Simulation summary

At the transition-state theory on rev-vdW-DF2//r²SCAN+rVV10 level, the reaction MoOF4 → MoF4* + O* at a full inhibitor layer of butanethiol (bound by BuSH → C4H9S* + ½ H2; 6.1 per nm²), less one molecule per cell, on bare W(110) slab (1.48 nm² cell, gas at 10 Pa) (remark: not checked against measurements; from a constrained structure, not a true saddle; the adsorbed precursor is ionized, so this holds only at about one per cell; the rate leaves out the wait in a deeper state, so may be far too fast; the reference layer relaxed to a lower form; the top may be a constrained point on the way into the layer; with estimated vibrations) shows an E_a(from adsorbed state, 400 °C) in the Arrhenius rate law of 0.30 eV and a decadic logarithm of the rate coefficient in s⁻¹ for reaction out of the adsorbed state at 400 °C of 9.9.

At the transition-state theory on optB88-vdW//r²SCAN+rVV10 level, the reaction WCl4* + H2 → WHCl3* + HCl on amorphous HfO2 (6.7 OH nm⁻²) with co-adsorbed WCl4 and Cl from WCl5 dissociation (1.19 nm² cell, gas at 10 Pa) (remark: not checked against measurements; one patch of a glass that a learned potential made) shows an E_a(from adsorbed state, 250 °C) in the Arrhenius rate law of 1.19 eV, a decadic logarithm of the rate coefficient in s⁻¹ for reaction out of the adsorbed state at 250 °C of -0.8, a log10 of the reverse rate constant in s⁻¹ at 250 °C of 9.9, a −k_B d ln k_des/d(1/T) of the gaseous product at 250 °C of 0.43 eV, a decadic logarithm of the rate constant for release of the gaseous product from the surface in s⁻¹ at 250 °C of 10.8 and a log10 of the probability of reaction per gas-surface collision at 250 °C of -14.4.

According to transition-state theory on rev-vdW-DF2//r²SCAN+rVV10, the reaction [C5H7O2]* + Mo(C6H6)2 → [C5H7O2]Mo(C6H6)* + C6H6 at a full inhibitor layer of acetylacetone (enol) (bound by Hacac + NH2* → C5H7O2* + NH3; 3.4 per nm²), less one molecule per cell, on a-Si3N4 surface bearing 4.3 NH2 groups and 4.3 NH groups per nm² (1.16 nm² cell, gas at 10 Pa) (remark: not checked against measurements; from a constrained structure, not a true saddle; its edge-sharing tetrahedra may be unusually reactive; one patch of a glass that a learned potential made; the slab has a lower form; with estimated vibrations) has an E_a(from adsorbed state, 250 °C) in the Arrhenius rate law of 1.24 eV and a decadic logarithm of the rate coefficient in s⁻¹ for reaction out of the adsorbed state at 250 °C of 0.3.

At the transition-state theory on rev-vdW-DF2//r²SCAN+rVV10 level, the reaction Ru(PhEt)(Et-chd) → Ru(Et-chd)* + PhEt* (Ru(PhEt)(Et-chd) = (1-ethyl-1,4-cyclohexadiene)(ethylbenzene)ruthenium) at a full inhibitor layer of 3-hexyne (bound by hexyne → C6H9* + ½ H2; 2.7 per nm²), less one molecule per cell, on bare Cu(111) slab (1.48 nm² cell, gas at 10 Pa) (remark: not checked against measurements; from a constrained structure, not a true saddle; the inhibitors move aside, over an unknown barrier; with estimated vibrations) shows an E_a(from adsorbed state, 250 °C) in the Arrhenius rate law of 1.08 eV, a decadic logarithm of the rate coefficient in s⁻¹ for reaction out of the adsorbed state at 250 °C of 3.6, a log10 of the reverse rate constant in s⁻¹ at 250 °C of 9.0 and a log10 of the forward rate per site in s⁻¹ at 250 °C, ignoring the reverse reaction of -3.6.

At the transition-state theory on r²SCAN+rVV10 level, the reaction MoO2Cl2 → MoO2Cl2* (between the inhibitors) at a full inhibitor layer of butanal (bound by butanal → C4H7O* + ½ H2; 6.1 per nm²), less one molecule per cell, on bare Co(0001) slab (1.47 nm² cell, gas at 10 Pa) (remark: not checked against measurements; from a constrained structure, not a true saddle; the inhibitors move aside, over an unknown barrier; the reference layer relaxed to a lower form; the top may be a constrained point on the way into the layer; with estimated vibrations) shows an E_a(from adsorbed state, 400 °C) in the Arrhenius rate law of 0.58 eV, a log10 of the prefactor of the reaction from the adsorbed state in s⁻¹ at 400 °C of 12.2, a decadic logarithm of the rate coefficient in s⁻¹ for reaction out of the adsorbed state at 400 °C of 7.9, a log10 of the reverse rate constant in s⁻¹ at 400 °C of -2.5 and a log10 of the forward rate per site in s⁻¹ at 400 °C, ignoring the reverse reaction of -2.2.

At the transition-state theory on HSE06-D3(BJ)//r²SCAN+rVV10 level, the reaction MoOCl4 → MoOCl4(Cl)* (in which the surface's Si-Cl bond parts, with what it took from the surface in brackets) on Cl-terminated α-cristobalite SiO2(101) (4.9 Cl/nm²) (1.63 nm² cell, gas at 10 Pa) (remark: r2SCAN+rVV10 missed its lab check on sticking probabilities) shows an E_a(from adsorbed state, 250 °C) in the Arrhenius rate law of 1.50 eV, a decadic logarithm of the rate coefficient in s⁻¹ for reaction out of the adsorbed state at 250 °C of -3.0, a log10 of the reverse rate constant in s⁻¹ at 250 °C of 2.5 and a log10 of the forward rate per site in s⁻¹ at 250 °C, ignoring the reverse reaction of -11.0.

At the transition-state theory on r²SCAN+rVV10 level, the reaction ZnEt2 → C4H9Zn* + H* (by C-H scission; ZnEt2 = diethylzinc) at a full inhibitor layer of butanethiol (bound by BuSH → C4H9S* + ½ H2; 5.9 per nm²) on bare Mo(110) (1.54 nm² cell, gas at 10 Pa) (remark: not checked against measurements; from a constrained structure, not a true saddle; the inhibitors move aside, over an unknown barrier; the top may be a constrained point on the way into the layer; with estimated vibrations) shows an E_a(from adsorbed state, 250 °C) in the Arrhenius rate law of 1.99 eV, a log10 of the prefactor of the reaction from the adsorbed state in s⁻¹ at 250 °C of 12.7, a decadic logarithm of the rate coefficient in s⁻¹ for reaction out of the adsorbed state at 250 °C of -6.5 and a log10 of the probability of reaction per gas-surface collision at 250 °C of -20.3.

According to transition-state theory on rev-vdW-DF2//r²SCAN+rVV10, the reaction MoO2Cl2 → MoO2Cl* + Cl* at a full inhibitor layer of benzaldehyde (bound by benzaldehyde → benzaldehyde*; 2.2 per nm²), less one molecule per cell, on clean TiN(100) (1.78 nm² cell, gas at 10 Pa) (remark: not checked against measurements; with estimated vibrations) has an E_a(from adsorbed state, 400 °C) in the Arrhenius rate law of 1.07 eV, a decadic logarithm of the rate coefficient in s⁻¹ for reaction out of the adsorbed state at 400 °C of 5.2, a log10 of the reverse rate constant in s⁻¹ at 400 °C of 10.9 and a log10 of the forward rate per site in s⁻¹ at 400 °C, ignoring the reverse reaction of 4.1.

At the transition-state theory on r²SCAN+rVV10 level, the reaction MoCl4* + H2 → MoHCl3* + HCl on amorphous WO3 with 4.1 OH per nm² (a model of tungsten's native oxide), carrying the product of O-H* + MoCl5 → O-MoCl4* + HCl (1.46 nm² cell, gas at 10 Pa) (remark: not checked against measurements; one patch of a glass that a learned potential made; the precursor's own reaction is doubtful) shows an E_a(from adsorbed state, 250 °C) in the Arrhenius rate law of 0.94 eV, a log10 of the prefactor of the reaction from the adsorbed state in s⁻¹ at 250 °C of 9.4, a decadic logarithm of the rate coefficient in s⁻¹ for reaction out of the adsorbed state at 250 °C of 0.4, a log10 of the reverse rate constant in s⁻¹ at 250 °C of 11.5 and a log10 of the probability of reaction per gas-surface collision at 250 °C of -11.6.

At the transition-state theory on HSE06-D3(BJ)//r²SCAN+rVV10 level, the reaction Ru(EtCp)(dmpd) → RuC14H20* (in which its Ru-C bond parts; Ru(EtCp)(dmpd) = (2,4-dimethylpentadienyl)(ethylcyclopentadienyl)ruthenium) on amorphous MoO3 with 4.1 OH per nm² (a model of molybdenum's native oxide) (1.46 nm² cell, gas at 10 Pa) (remark: r2SCAN+rVV10 missed its lab check on sticking probabilities; a spin crossing wasn't calculated; an approximate top, which may be no true saddle; an electron probably moves on adsorption; its electronic state is in doubt; one patch of a glass that a learned potential made; the adsorbed molecule is an ion; the path was followed in a higher electronic state; with estimated vibrations) shows an E_a(from adsorbed state, 250 °C) in the Arrhenius rate law of 1.23 eV, a decadic logarithm of the rate coefficient in s⁻¹ for reaction out of the adsorbed state at 250 °C of 0.5 and a log10 of the forward rate per site in s⁻¹ at 250 °C, ignoring the reverse reaction of 0.5.

According to transition-state theory on rev-vdW-DF2//r²SCAN+rVV10, the reaction Hf(NMe2)4 → Hf(NMe2)3* + NMe2* (Hf(NMe2)4 = tetrakis(dimethylamido)hafnium) at a full inhibitor layer of butylsilane (bound by SiH3(nBu) → SiC4H10* + H2; 6.3 per nm²) on bare Ru(0001) (1.57 nm² cell, gas at 10 Pa) (remark: not checked against measurements; a surface atom is drawn up, over an unknown barrier; from a constrained structure, not a true saddle; its electronic state is in doubt; the inhibitors move aside, over an unknown barrier; the reference layer relaxed to a lower form; with estimated vibrations) has an E_a(from adsorbed state, 250 °C) in the Arrhenius rate law of 6.96 eV, a decadic logarithm of the rate coefficient in s⁻¹ for reaction out of the adsorbed state at 250 °C of -58.4 and a log10 of the probability of reaction per gas-surface collision at 250 °C of -73.0.

At the transition-state theory on HSE06-D3(BJ)//r²SCAN+rVV10 level, the reaction MoH2(C5H5)* + H2 → MoH3* + CpH on Si(100)-(2×1), with one H on each dimer atom, carrying the product of Si-H* + MoCp2H2 → Si-MoH2(C5H5)* + CpH (1.18 nm² cell, gas at 10 Pa) (remark: not checked against measurements; a barrierless path may exist; a higher saddle may lie on the way; the precursor's own reaction is doubtful; the saddle covers only part of the step) shows an E_a(from adsorbed state, 250 °C) in the Arrhenius rate law of 1.47 eV, a decadic logarithm of the rate coefficient in s⁻¹ for reaction out of the adsorbed state at 250 °C of -5.8, a log10 of the reverse rate constant in s⁻¹ at 250 °C of 0.9 and a log10 of the forward rate per site in s⁻¹ at 250 °C, ignoring the reverse reaction of -12.0.

According to transition-state theory on optB88-vdW//r²SCAN+rVV10, the reaction Ta(NMe2)5 → Ta(NMe2)4* + NMe2* (Ta(NMe2)5 = pentakis(dimethylamido)tantalum) at a full inhibitor layer of aniline (bound by aniline → C6H6N* + ½ H2; 3.9 per nm²), less one molecule per cell, on distorted cubic TaN(100), bare (1.54 nm² cell, gas at 10 Pa) (remark: not checked against measurements; from a constrained structure, not a true saddle; its electronic state is in doubt; the ideal slab's distortion is peculiar to this cell; with estimated vibrations) has an E_a(from adsorbed state, 250 °C) in the Arrhenius rate law of 2.45 eV, a decadic logarithm of the rate coefficient in s⁻¹ for reaction out of the adsorbed state at 250 °C of -13.4 and a log10 of the probability of reaction per gas-surface collision at 250 °C of -21.7.

At the transition-state theory on r²SCAN+rVV10 level, the reaction C6H6N* + H2O → aniline + OH* at a full inhibitor layer of aniline (bound by aniline → C6H6N* + H*; 4.5 per nm²) on clean (001) surface of C54-type TiSi2 (1.57 nm² cell, gas at 10 Pa) (remark: this method missed its lab check on layers' densities and losses; a higher saddle may lie on the way; a lower path may exist; the saddle may be that of another motion; the slab has a lower form) shows an E_a(from adsorbed state, 250 °C) in the Arrhenius rate law of 0.95 eV, a log10 of the prefactor of the reaction from the adsorbed state in s⁻¹ at 250 °C of 12.6, a decadic logarithm of the rate coefficient in s⁻¹ for reaction out of the adsorbed state at 250 °C of 3.5, a log10 of the reverse rate constant in s⁻¹ at 250 °C of 4.9 and a log10 of the probability of reaction per gas-surface collision at 250 °C of -6.0.

At the transition-state theory on optB88-vdW//r²SCAN+rVV10 level, the reaction Mo(CO)6 → Mo(CO)5* + CO* on clean CoSi2(111) terminated by a Si-Co-Si trilayer (1.10 nm² cell, gas at 10 Pa) (remark: r2SCAN+rVV10 missed its lab check on sticking probabilities; a higher saddle may lie on the way; a lower, reacted state exists; includes a rearrangement of the surface; other bonds change too; the adsorbed molecule has a nearly broken bond) shows an E_a(from adsorbed state, 250 °C) in the Arrhenius rate law of 0.19 eV, a decadic logarithm of the rate coefficient in s⁻¹ for reaction out of the adsorbed state at 250 °C of 11.0 and a log10 of the forward rate per site in s⁻¹ at 250 °C, ignoring the reverse reaction of -3.4.